Simulation summary

formula & space group & case & experiment & functional & remark & result \\
\hline
tetragonal Ti2MnCdC & P4/mmm, no. 123 & - & - & GGA-PBEsol & - & volume 13.4 Å³ per atom \\
MnAuIn & I4mm & - & - & GGA-PBEsol & doubtful & magnetocrystalline anisotropy (positive for an easy axis) -0.309 meV/atom; magnetocrystalline anisotropy per volume (positive for an easy axis) -2.862 MJ/m³ \\
rhombohedral BaSr2Sc4O9 & R-3m, no. 166 & - & - & WC & doubtful: it includes the strain energy of another functional's geometry & formation energy -3.55 eV per atom \\
tetragonal CoPt12Rh3 & P4/mmm, no. 123 & - & - & GGA-PBEsol & - & formation energy -0.02 eV per atom \\
δ-tantalum nitride & Fm-3m, no. 225 & external pressure of 2.5 GPa & - & HSE06 & - & density of states within about 0.2 eV of the Fermi level 0.308 states/eV per atom; mean Fermi velocity 12.14 10⁵ m/s \\
trigonal PbB2O3F2 & P31m, no. 157 & - & - & HSE06 & - & electron effective mass 0.93 electron masses \\
monoclinic C6Cl2N2S4 & P21/c, no. 14 & external pressure of 6 GPa & - & LDA & doubtful: the gap is so narrow that the bands may be inverted & electron effective mass 0.88 electron masses \\
rhombohedral TaVCo3Cu & R3m, no. 160 & - & - & PET-OMat-S (machine-learned potential) & - & lowest optical phonon at the zone centre (negative if imaginary) -34.71 cm⁻¹ \\
hexagonal HfCuSi & P63/mmc, no. 194 & - & - & HSE06 & - & bulk modulus 152 GPa \\
trigonal RhSBr & P3m1, no. 156 & - & - & LDA & - & calculated smallest direct gap 1.146 eV \\
orthorhombic tantalum phosphide (TaP) & Cmcm, no. 63 & (001) in-plane biaxial strain of -2% & unstrained TaP (α): density = 11.04 g/cm³ (X-ray) & r²SCAN & - & lattice constant a 3.127 Å; lattice constant b 8.739 Å; lattice constant c 4.369 Å; density 11.79 g/cm³; mean distance to the nearest neighbour 2.448 Å; shortest distance from P to its first shell of neighbours 2.448 Å \\
tetragonal Ni4AgSn2Sb & I4/mmm, no. 139 & - & - & r²SCAN & - & volume 17.1 Å³ per atom \\
orthorhombic Sc2CrAuC & Cmmm, no. 65 & magnetic moments in a 120° spiral & - & WC & doubtful & energy relative to the parallel start 29.90 meV per Cr atom \\
C14H22Cl2Cu2N4O2 & P-1 & at 6 GPa & - & r2SCAN+D3(BJ) & - & lowest optical phonon at the zone centre (negative if imaginary) 42.86 cm⁻¹ \\
cubic SrVO3 & - & - & - & rMS-RPBEl & - & formation energy -2.59 eV per atom \\
Ti4GeC2P & P-6m2 & +1% uniaxial strain along [11-20] & - & GGA-PBEsol & - & calculated band gap 0.00 eV \\
cubic WCu12 & Im-3, no. 204 & - & - & GGA-PBEsol & - & volume 12.4 Å³ per atom \\
tetragonal Ba2HFBr2 & P-4m2, no. 115 & - & - & PET-MAD-S 1.6 (machine-learned potential) & - & bulk modulus 36 GPa \\
trigonal BeCdHgSe3 & P3m1, no. 156 & - & - & GGA-PBEsol & doubtful: the gap is so narrow that the bands may be inverted & hole mass (harmonic mean over directions) 0.103 m_e \\
rhombohedral MgZn5S4Te2 & R3, no. 146 & - & - & evGW0@r2SCAN & - & onset of strong absorption (10 per μm) 4.381 eV; reflectance at 589 nm 17.44 %; refractive index at 589 nm 2.434; extinction coefficient at 589 nm 0.000; refractive index at 193 nm 2.983; extinction coefficient at 193 nm 1.628 \\
orthorhombic Ag2CdSiSe2Te2 & Fmm2, no. 42 & - & - & HSE06 & - & volume 28.7 Å³ per atom \\
RuPt2AgIr4 & R-3m & - & - & GGA-PBEsol & - & magnetic moment 0.24 μB per atom \\
Mo4Te5S3 & Cm & - & - & r2SCAN+rVV10 & - & shortest distance from Te to its first shell of neighbours 2.697 Å; longest distance from Te to its first shell of neighbours 2.737 Å \\
tetragonal calcium nickel nitride (CaNiN) & P4/mmm, no. 123 & -1.6% [001] uniaxial strain & - & PBEsol+DMFT & - & largest lasting moment of a d shell in the paramagnet 0.143 μB; largest instantaneous moment of a d shell 1.019 μB; mass enhancement of the quasiparticles 1.391 \\